First-principles data

intermetallic Co2NiIr2Al5 in #1, Cm order by SOGGA11 → density of states within about 0.4 eV of the Fermi energy 0.479 states/eV per atom, spin polarization P close to the Fermi level 3.68 %, maximum local spin moment 0.358 Bohr magnetons
intermetallic TaNb in #25 by r2SCAN+SOC → density of states within about 0.4 eV of the Fermi energy 1.349 states/eV per atom, ΔE relative to the Fd-3m configuration -3.259 meV per atom
lacunar spinel Nb4GaS8, at 4 GPa by TM → density of states within about 0.4 eV of the Fermi energy 0.478 states/eV per atom
intermetallic LiZrCoPb in #131 by r2SCAN+rVV10 → density of states within about 0.4 eV of the Fermi energy 0.321 states/eV per atom, spin polarization P close to the Fermi level -23.02 %, maximum local spin moment 1.171 Bohr magnetons, ΔE relative to the F-43m configuration 156.2 meV per atom